{"formula": "orthorhombic PdS2", "sg": "Pbca", "measured": "formation enthalpy -81.2 kJ/mol (298 K)", "xc": "vdW-DF2", "formation enthalpy [eV per atom]": -0.3}